1. ZrRbKCl4Br2 in I-4, tetragonal: PBEsol energy relative to the composition-weighted average of Rb2ZrCl4Br2 and K2ZrCl4Br2 in their I4/m forms 0.963 meV atom⁻¹